formula, space group, case, functional, remark, result
one Ir atom on free-standing monolayer h-BN with a divacancy, -, at the transition state for passing through, r2SCAN+rVV10, -, deformation energy of the sheet 1.42 eV
bixbyite In₂O₃, "Ia-3, #206", "nickel-for-indium substitution (Ni_{In}), charge -1, spin 1, on the In site with 6 O at a mean 2.18 Å, about S6 symmetry, nucleus: O with 3 In at 2.11 to 2.19 Å and 1 Ni at 2.15 Å, 2.15 Å from the atom with the most spin, mean of 6 alike", DD-PBE0 on HSE06 geometries, -, isotropic ¹⁷O hyperfine coupling a -18.1 MHz; axial ¹⁷O hyperfine coupling b (A∥ = a + 2b) -3.81 MHz; quadrupole coupling eQVzz/h of ¹⁷O 1.44 MHz; net spin on the atom (in its Voronoi cell) 0.036 electrons
m-HfO₂(010) with TiN(001) top and bottom electrodes and 7.5 additional O atoms per nm², -, O atom (bonded to 4 Hf at 2.13 to 2.37 Å; 2.0 Å from the defect's centre; 4.5 Å into the monoclinic HfO2(010) from the electrode's outer plane) at an O vacancy (4.4 Å into the monoclinic HfO2(010) from the electrode's outer plane) in a stack, LAK ΔSCF on r2SCAN geometries, atoms' shifts narrowly missed their lab check; one small model of the interface; the shift's zero is unsure by a few tenths of an eV, core-level O 1s binding-energy shift (relative to the mean line 3 to 5.5 Å from the metal in the monoclinic HfO2(010) without the defect) 0.88 eV
adlayer of atomic Si on Mo/Si-terminated tetragonal MoSi2(110), -, lateral cell area: 1.25 nm², rev-vdW-DF2, at best metastable in rev-vdW-DF2, work function (15.2 per nm²) 4.41 eV; mean Bader charge per adsorbate (15.2 per nm²) -0.01 e; work function (16.0 per nm²) 4.27 eV; mean Bader charge per adsorbate (16.0 per nm²) -0.02 e; work function (16.8 per nm²) 4.23 eV; mean Bader charge per adsorbate (16.8 per nm²) -0.02 e